First-principles data

With r2SCAN, we obtain for a single interstitial Mg atom in a-SiBCN:H with 8% H (total cell charge +2, mean over cells of the lowest-energy site) (remark: this method missed its lab check; the glass is a bond-switching model; the guest binds to a flaw of the glass in some cells) a nearest-neighbor distance of Mg of 2.07 Å.

Calculations on Mg on Si's site at the 30° Shockley partial in Si (silicon) in Fd-3m, #227 (Burgers vector 1/6⟨112⟩, line along ⟨110⟩, glide plane (111), core structure: glide set, with its core atoms paired along the line, one defect per 15.4 Å of line) with r2SCAN yield a dNN(Mg) at the dislocation core, q = 0 of 2.51 Å, a Löwdin atomic charge of Mg at the dislocation core (defect charge state 0) of 1.37 e, a distance r from the core center, most stable site, charge state 0 of 1.9 Å and an excess Voronoi volume, in the undecorated dislocation core, of the lowest-energy site for defect charge 0 of 8.2 %.

Calculations on Mg on Ta's site at the 1/2⟨111⟩ edge dislocation in Ta in Im-3m (Burgers vector 1/2⟨111⟩, line along ⟨112⟩, glide plane (110), one defect per 8.0 Å of line) with PBEsol yield a distance between Mg and its closest neighboring atom in the bulk of 2.9 Å and a Löwdin charge of Mg in the bulk of 1.20 e.

Calculations on Mg on Ga's site at the As core of the Lomer edge dislocation in GaAs (gallium(III) arsenide) in F-43m, #216 (Burgers vector 1/2⟨110⟩, line along ⟨110⟩, glide plane (001), core structure: 5/7 ring, one defect per 16.0 Å of line) with r2SCAN (remark: the crystal between the cell's cores is strongly sheared) yield a dNN(Mg), bulk, q = -1 of 2.54 Å and a q_Löwdin(Mg), bulk, defect charge -1 of 1.43 e.